First-principles data

Compound	Symmetry	System	Functional	Remark	Result	measured
Cd2MgSSe2	P3m1	-	MVS	-	me* 0.26 m0	-
NiIrYP2	I-4m2	-	OFR2	-	volume per atom 14.8 Å³ per atom	-
Ti2MoAu	P4/mmm	-	OFR2	-	enthalpy of formation -0.37 eV/atom	-
HgNaKF6	P312	-	GGA-PBEsol	-	enthalpy of formation -1.75 eV/atom	-
Ge3HfO8	P2/m	-	HSE06 hybrid DFT	-	calculated bandgap 3.45 eV	-
Ni2TaAs2	P-3m1	-	PET-OMat-S (machine-learned potential)	-	c44 9.41 GPa; ν_VRH 0.415	-
Bi2Ca3Ba3SbH3	R32	under 8 GPa	HSE03	-	calculated bandgap 0.67 eV	-
SmKSe2	R-3m	-	GGA-PBEsol	-	volume per atom 29.6 Å³ per atom	-
Y2Zn3MgSi4	Fmmm	-	r2SCAN-L	-	enthalpy of formation -0.32 eV/atom	-
Si	Ia-3	+1% biaxial strain in the (111) plane, other dimensions held	GGA-PBEsol	-	energy difference ΔE with respect to the unstrained lattice 2.422 meV per atom; half-trace of the in-plane stress tensor (compression negative) 2.124 GPa	-
InGa4AsBi4	R3m	-	r2SCAN meta-GGA	-	enthalpy of formation -0.05 eV/atom	-
Sr4Cl3FAt4	I-42m	-	BEEF-vdW	-	me* 0.25 m0	-
GaPt6Sb	Fm-3m	-	PET-OMat-S (machine-learned potential)	-	volume per atom 16.1 Å³ per atom	-
Al2CuCo	Imm2	-	HSEsol	-	K0 164 GPa	-
AgAsN2	I-42d	-	DFT-LDA	doubtful	hole effective mass (harmonic mean over directions) 1.358 m0	-
BaAg2SiSe4	I-42m	+0.5% biaxial strain in the (001) plane	PBEsol+D3(BJ)	doubtful: the gap is so narrow that the bands may be crossed or inverted	calculated bandgap 0.12 eV	unstrained BaAg2SiSe4 (tetragonal, I-42m): band gap = 1.83 eV